| compound | case | method | remark | energy of mixing from W2MoS4Se2 and W2MoTe4Se2 as such sheets [meV/atom] |
|---|---|---|---|---|
| W2MoTe3SSe2 | freestanding sheet | WC | doubtful: it includes the strain energy of another functional's geometry | 15.93 |